Calculated properties

formula; system; method; remark; calculated doped-minus-undoped band gap difference using the host-like band edges [eV]
AlSb (F-43m) with O on 6.25% of the Sb sites (1.1×10²¹ cm⁻³); periodic array of neutral dopants, at the undoped r2SCAN+rVV10 lattice, site symmetry 3m, no spin-orbit coupling; r²SCAN; not checked against measurements; 0.087
cubic BN (F-43m) with Si on 1.56% of the N sites (1.3×10²¹ cm⁻³); periodic array of neutral dopants, at the undoped r2SCAN lattice, site symmetry 3m, no spin-orbit coupling; r²SCAN; "not checked against measurements; another form is close in energy, and other methods may prefer it; other states lie between the host-like edges"; 0.177
2H-phase WS2 (P63/mmc) with 1.56% Cl-for-S substitution (dopant concentration 5.7×10²⁰ cm⁻³); bulk layered crystal, periodic neutral dopants, undoped r2SCAN+rVV10 lattice, site symmetry m, no SOC; LAK on r²SCAN+rVV10 geometries; "not checked against measurements; another form is close in energy, and other methods may prefer it; other states lie between the host-like edges"; -0.018
GaSb (F-43m) at a substitutional Hg doping level of 5.5×10²⁰ cm⁻³ (Ga-site dopant fraction x = 3.12%); periodically repeated neutral impurity, at the pure host's r2SCAN+rVV10 lattice constants, SOC not included; TASK on r²SCAN geometries; the same calculation in HSE06 missed its lab check; -0.078
α-Ga2O3 (R-3c) with Ta on 1.56% of the Ga sites (6.5×10²⁰ cm⁻³); periodic array of neutral dopants, at the undoped r2SCAN lattice, site symmetry 1, no spin-orbit coupling; r²SCAN; "the same calculation in HSE06 missed its lab check; another form is close in energy, and other methods may prefer it"; 0.044
Zn2SnO4 (P4122) with Ti on 25% of the Sn sites (3.1×10²¹ cm⁻³); periodic array of neutral dopants, at the undoped r2SCAN lattice, no spin-orbit coupling; HSE06 on r²SCAN geometries; "this method missed its lab check; other states lie between the host-like edges"; 0.311
GaN (space group P63mc) doped with 1.2×10²¹ cm⁻³ P (2.78% of the N sublattice); periodic dopants in charge state q = 0, undoped lattice parameters from r2SCAN, w/o SOC; r²SCAN; the same calculation in HSE06 missed its lab check; -0.244
CdTe (F-43m) at a substitutional Cu doping level of 9.0×10²⁰ cm⁻³ (Cd-site dopant fraction x = 6.25%); periodically repeated neutral impurity, at the pure host's r2SCAN+rVV10 lattice constants, SOC not included; HSE06 on r²SCAN geometries; this method missed its lab check; -0.118
BP (F-43m) with Ge on 1.56% of the P sites (6.7×10²⁰ cm⁻³); periodic array of neutral dopants, at the undoped r2SCAN lattice, no spin-orbit coupling; TASK on r²SCAN geometries; the same calculation in HSE06 missed its lab check; -0.093
InAlP2 (P-4m2) doped with magnesium to 6.8×10²⁰ cm⁻³ (6.25% of the indium sites); ordered alloy, periodic dopants in charge state q = 0, undoped lattice parameters from r2SCAN, w/o SOC; TASK on r²SCAN geometries; "the same calculation in HSE06 missed its lab check; the band edge that is followed isn't the host's outermost in this method"; 0.020
iodine-doped SnO2 (P42/mnm) with [I_O] = 5.7×10²⁰ cm⁻³ (1.04% of that sublattice); periodic array of neutral dopants, undoped r2SCAN lattice, site symmetry m, no SOC; LAK on r²SCAN geometries; "the same calculation in HSE06 missed its lab check; another form is close in energy, and other methods may prefer it"; 0.059